Calculated properties

| compound | symmetry | system | method | result |
|---|---|---|---|---|
| NiPd2PtSi4 | Pm, #6 | +2.25% strain applied along the [010] axis | LAK | calculated electronic band gap 0.0 eV |
| ZrGeN2 | R-3m, #166 | - | PBE | volume per atom 13 Å3/atom |
| Cd3ZnSe4 | P3m1 | -1.5% biaxial strain in the (0001) plane | PBE+D3(BJ) | electron effective mass m* 0.07 m0 |
| GeSiO4 | P-6m2, #187 | - | PBE | formation energy from the elements -2.1 eV/atom |